Calculated properties

r²SCAN predicts that the (010) surface of GeSi2N4 (P21/m) (5.9 Å film) (remark: doubtful: it includes the strain energy of another functional's geometry) has a specific surface energy of 2.64 J m-2.
rigid-ion Morse (force field) gives the anatase-type zirconium(IV) oxide (100) surface (4.0 Å thick film) a specific surface energy of 1.91 J m-2. Experiment gives ZrO2 (amorphous) a mean surface energy of 0.7 J/m² (surface enthalpy, derived from calorimetric data).
CHGNet 0.3.0 (machine-learned potential) gives the beta-elemental tin (100) surface (14.8 Å thick film) a specific surface energy of 0.16 J m-2. Experimentally, Sn (I41/amd) has a mean surface energy of 0.685 J/m² (at the melting point).
PET-OMat-S (machine-learned potential) gives the Ti4CN (100) surface (I-4m2, no. 119) (6.2 Å thick film) a specific surface energy of 1.79 J m-2.
LDA gives the GaHg (001) surface (P213, no. 198) (11.4 Å thick film) (remark: doubtful: it includes the strain energy of another functional's geometry) a specific surface energy of 0.24 J m-2.
GGA-PBEsol predicts that the Ti4VN5 (001) surface (Immm, no. 71) (22.2 Å thick film) has a specific surface energy of 3.00 J m-2.
PET-OMAD-S (machine-learned potential) predicts that the (10-10) surface of C14 TaCo2 (P63/mmc) (12.2 Å film) has a specific surface energy of 2.84 J m-2.
vdW-DF-C09 gives the ReRu (10-10) surface (R-3m, no. 166) (5.5 Å thick film) (remark: doubtful: it includes the strain energy of another functional's geometry) a specific surface energy of 3.76 J m-2.
PET-OMat-S (machine-learned potential) predicts that the (110) surface of aluminium arsenide (AlAs) (6.1 Å thick film) has a specific surface energy of 0.74 J m-2.
r²SCAN gives the (11-20) surface of manganese monoantimonide (MnSb) (P63/mmc, no. 194) (8.0 Å thick film) a specific surface energy of 0.87 J m-2.
MEAM (force field) predicts that the (100) surface of MnFeNi (I4mm) (6.1 Å film) has a specific surface energy of 1.97 J m-2.
GGA-PBEsol predicts that the GaAlO3 (11-20) surface (R-3, no. 148) (4.9 Å thick film) (remark: doubtful: it includes the strain energy of another functional's geometry) has a specific surface energy of 1.89 J m-2.